Simulation summary

| Formula | Space group | Case | Functional | Formation energy [eV/atom] | observed |
|---|---|---|---|---|---|
| Au2 Mn6 Pd1 | No. 139 | - | DFT-r2SCAN | -0.34 | - |
| K2Ba5Sb4 | P-42m | - | DFT-r2SCAN | -1.02 | - |
| H2 Ti2 Zn1 | No. 139 | - | r2SCAN+D3 | -0.41 | - |
| Cl11 Cs7 Ni2 | No. 12 | - | r2SCAN+U | -1.88 | - |
| Au1 Br3 | No. 14 | - | r2SCAN+rVV10 | -0.16 | formation enthalpy -53.26 kJ/mol (298 K) |
| Cs2Cr2Br5Cl | Cmmm | - | r2SCAN+U+rVV10 | -1.49 | - |
| K1 Ni5 | No. 191 | - | DFT-r2SCAN | 0.43 | - |
| N3 Na1 Ni2 Sr2 | No. 139 | - | DFT-r2SCAN | -0.44 | - |
| ErRhIn | P-62m | - | DFT-PBE | -0.74 | - |
| B7 H5 O8 | No. 5 | - | DFT-PBE | -1.57 | - |
| Mg1 Os2 Si2 | No. 139 | - | r2SCAN+rVV10 | -0.30 | - |
| BaS2O7 | P21/m | - | DFT-PBE | -1.79 | - |
| Ge2 Ni2 Yb1 | No. 139 | - | DFT-r2SCAN | -0.63 | - |
| Hf1 Ir1 | No. 11 | - | DFT-r2SCAN | -1.00 | Hf1 Ir1 (phase not stated): formation enthalpy -1.016 eV/atom (crystal structure not reported) |
| K2PoO3 | Cm | - | DFT-HSE06 | -1.31 | - |
| LiFePd6 | Fm-3m | - | DFT-PBE | -0.19 | - |
| stannite-type Cu2HgSnSe4 | - | - | DFT-HSE06 | -0.39 | - |
| F24 Sm2 Sr1 Zr4 | No. 123 | - | PBE0 | -3.96 | - |
| Fe2P-type Pt2Ge | P-62m | no spin | DFT-PBE | -0.35 | - |
| zavaritskite (BiOF) | - | - | DFT-r2SCAN | -1.94 | - |
| Cu3CdTi4O12 | Im-3 | - | DFT-PBE | -2.04 | - |
| Ge4 Li1 Pt1 | No. 140 | without spin polarization | DFT-r2SCAN | -0.16 | - |
| CaBe4SiAs2 | R-3m | - | r2SCAN+rVV10 | -0.38 | - |
| Al2 Be1 O4 | No. 227 | - | DFT-PBE | -2.87 | Al2 Be1 O4 (chrysoberyl, Pnma): formation enthalpy -2298.5 kJ/mol (298 K) |